Computed values

- h-BN in P63/mmc, hexagonal, Mg incorporated on the B sublattice, net spin moment: 2 μB for charge +1, 1 μB for charge 0: DFT-r2SCAN (remark: it has rearranged away from the named sites; this method missed its lab check) trap level Et − Ev (+/0) 0.57 eV, trap depth Ec − Et (+/0) 4.21 eV